DFT results

| formula | case | method | remark | initial-state ΔBE(In 1s) vs. the In mean in the defect-free film [eV] | In 1s binding energy shift without final-state effects, relative to the same atom in the absence of the defect [eV] |
|---|---|---|---|---|---|
| amorphous InGaZnO4 of low density (5.24 g/cm³) | In atom (bonded to 6 O; 3.52 Å from the defect) at an O vacancy (charge 0; the missing O was bonded to 1 In, 1 Ga and 1 Zn; nearest metals Ga at 1.4 Å, Zn at 1.8 Å, In at 2.2 Å, Zn at 3.0 Å and In at 3.5 Å) | r2SCAN meta-GGA | not checked against measurements; a learned potential made the glass; with the core hole its sign may differ | -0.27 | -0.05 |